DFT-r2SCAN predicts that langasite-type La₃Ga₅HfO₁₄ (evaluated at temperature T = 300 K) has a frequency below which heat is carried in 100 nm grains (50%) of 61 cm-1 and a frequency below which heat is carried in 100 nm grains (90%) of 283 cm-1.
r2SCAN+rVV10 and r2SCAN gives BiScTe₃ (R3m, rhombohedral) an electron Frohlich coupling of 1.31, an electron polaron binding of 21 meV, an electron polaron mass of 1.5 m_e, a hole Frohlich coupling of 0.868, a hole polaron binding of 14 meV and a hole polaron mass of 0.62 m_e.
DFT-r2SCAN predicts that La₂CuAlS₅ (Cmc2₁, orthorhombic) has a rms displacement along one axis at 298 K (La) of 0.086 Å, a rms displacement along one axis at 298 K (Cu) of 0.131 Å, a rms displacement along one axis at 298 K (Al) of 0.089 Å and a rms displacement along one axis at 298 K (S) of 0.090 Å.
DFT-r2SCAN predicts that YBi(PO₄)₂ (I4̄m2, tetragonal) (remark: without LO-TO splitting) has a highest zone-center phonon of 1055 cm⁻¹.
DFT-r2SCAN predicts that BaRh2Ge2 (I4/mmm) has a highest phonon frequency of 263 cm-1, a mean phonon frequency of 157 cm-1, a Debye temperature of the mean phonon frequency of 301 K, a widest phonon gap of 42 cm-1, a zero point energy of 29.2 meV/atom and an isochoric specific heat at 298 K of 0.241 J/(g K).
r2SCAN+rVV10 gives Rb2S3 (Cmc21) a rms displacement along one axis at 298 K (Rb) of 0.158 Å and a rms displacement along one axis at 298 K (S) of 0.150 Å.
r2SCAN+U predicts that ZnMn₂F₆ (P4₂/mnm, tetragonal) (evaluated at temperature T = 300 K) has a median free path (heat carriers) of 13 nm, a median speed (heat carriers) of 2.6 km/s and a median lifetime (heat carriers) of 4.3 ps.
r2SCAN+U gives β-CoB₄O₇ (evaluated at temperature T = 600 K) a frequency below which heat is carried in 100 nm grains (50%) of 141 cm-1 and a frequency below which heat is carried in 100 nm grains (90%) of 638 cm-1.
DFT-r2SCAN gives BaCa(BO₃)F (Cm, monoclinic) (remark: signs depend on the cell's orientation) a piezoelectric stress coefficient (e11) of 0.33 C/m², a piezoelectric stress coefficient (e12) of 0.08 C/m², a piezoelectric stress coefficient (e13) of -0.33 C/m², a piezoelectric stress coefficient (e15) of 0.14 C/m², a piezoelectric stress coefficient (e24) of 0.20 C/m² and a piezoelectric stress coefficient (e26) of 0.71 C/m².
r2SCAN+rVV10 predicts that YInSeS (P6̄m2, hexagonal) has a rms displacement at 298 K (Y, c) of 0.114 Å, a rms displacement at 298 K (Y, perpendicular to c) of 0.083 Å, a rms displacement at 298 K (In, c) of 0.341 Å, a rms displacement at 298 K (In, perpendicular to c) of 0.166 Å, a rms displacement at 298 K (Se, c) of 0.102 Å and a rms displacement at 298 K (Se, perpendicular to c) of 0.096 Å.
DFT-r2SCAN gives LaNi (Cmcm, orthorhombic) a phonon-limited resistivity at 300 K of 43.0 μΩ cm.
DFT-r2SCAN gives AlZr₃N₂ (P6₃/mmc, hexagonal) a rms displacement at 298 K (Al, c) of 0.062 Å, a rms displacement at 298 K (Al, perpendicular to c) of 0.107 Å, a rms displacement at 298 K (Zr, c) of 0.058 Å, a rms displacement at 298 K (Zr, perpendicular to c) of 0.054 Å, a rms displacement at 298 K (N, c) of 0.065 Å and a rms displacement at 298 K (N, perpendicular to c) of 0.062 Å.
HSE06 with spin–orbit coupling predicts that mobile holes (h⁺) in Ba₆HfO₈ (Fm3̄m, cubic) has a Seebeck coefficient at 600 K (doping 1e+18 per cm³) of 776 μV/K, a Seebeck coefficient at 600 K (doping 1e+19 per cm³) of 578 μV/K, a Seebeck coefficient at 600 K (doping 1e+20 per cm³) of 382 μV/K and a Seebeck coefficient at 600 K (doping 1e+21 per cm³) of 196 μV/K.
DFT-r2SCAN predicts that Ca₃Al₃TaSi₂O₁₄ (P321, trigonal) (evaluated at temperature T = 300 K) has a lattice thermal conductivity within one 100 nm grain (a) of 1.5 W/(m K), a lattice thermal conductivity within one 100 nm grain (b) of 1.5 W/(m K) and a lattice thermal conductivity within one 100 nm grain (c) of 1.9 W/(m K).
DFT-r2SCAN predicts that Ca₂SnGe₂ (P4/mbm, tetragonal) has a superconducting temperature at other mu star (0.10) of 2.3 K and a superconducting temperature at other mu star (0.16) of 0.87 K.
r2SCAN+rVV10 gives C₅H₁₁CoNO₇S (P2₁, monoclinic) (remark: without LO-TO splitting) a highest zone-center phonon of 3642 cm⁻¹.
r2SCAN+U predicts that VO₂ (Pmma, orthorhombic) (remark: has imaginary modes) has a most imaginary phonon frequency of -95 cm-1, a highest phonon frequency of 846 cm-1 and a highest longitudinal phonon frequency at gamma of 844 cm-1.
r2SCAN with spin–orbit coupling gives CuMg₂GaSe₄ (I4̄2m, tetragonal) a undoped Seebeck coefficient (a, 900 K) of -682 μV/K and a undoped Seebeck coefficient (c, 900 K) of -715 μV/K.
r2SCAN+rVV10 gives ordered ZnTe₀.₂₅Se₀.₇₅ (P4̄3m, cubic) a highest mode slope of 6.8 cm-1/GPa, a highest mode Gruneisen parameter of 2.09, a least Gruneisen parameter of modes from 50 cm-1 of -1.4 and a bulk modulus of 63 GPa.
HSE06 with spin–orbit coupling gives electrons in rock-salt LuBi (Fm-3m) a Seebeck coefficient at 300 K (doping 1e+18 per cm³) of -7 μV/K, a Seebeck coefficient at 300 K (doping 1e+19 per cm³) of -7 μV/K, a Seebeck coefficient at 300 K (doping 1e+20 per cm³) of -7 μV/K and a Seebeck coefficient at 300 K (doping 1e+21 per cm³) of -8 μV/K.
DFT-r2SCAN gives RuBe2 (P63/mmc) a vibrational free energy (50 K) of 75 meV/atom, a vibrational free energy (100 K) of 74 meV/atom, a vibrational free energy (200 K) of 67 meV/atom, a vibrational free energy (298 K) of 53 meV/atom, a vibrational free energy (600 K) of -22 meV/atom and a vibrational free energy (1000 K) of -176 meV/atom.
HSE06 with spin–orbit coupling gives holes in ZnSnSbAs (R3m) a highest power factor over relaxation time (with a coefficient of at least 100 microvolt per K, 300 K) of 2.2 ×10¹⁰ W/(m K² s) and a highest power factor over relaxation time (with a coefficient of at least 100 microvolt per K, 600 K) of 15 ×10¹⁰ W/(m K² s).
DFT-r2SCAN predicts that Na₃NpO₄ (Fmmm, orthorhombic) has a mean on site force constant (Na) of 65 N/m, a mean on site force constant (Np) of 519 N/m and a mean on site force constant (O) of 142 N/m.
DFT-r2SCAN gives Ca₁₀(AsO₄)₆Se (P3̄, trigonal) an isochoric specific heat at 298 K of 0.592 J/(g K).